diffusion of the pair of substitutional O and a vacancy on N sites along the Σ13 (31-40) twin boundary in WC-type TaN by DFT-PBEsol (remark: not checked against measurements) → defect formation energy at the boundary minus that of the same defect in bulk TaN -3.76 eV